{"compound": "NbHf₃CN₃", "space_group": "Amm2", "method": "WC", "remark": "doubtful: it includes the strain energy of another functional's geometry", "ΔE_f [eV atom⁻¹]": -1.76}
{"compound": "SnAg₂La₅", "space_group": "I4/mcm", "method": "PET-OMat-S (machine-learned potential)", "ΔE_f [eV atom⁻¹]": -0.37}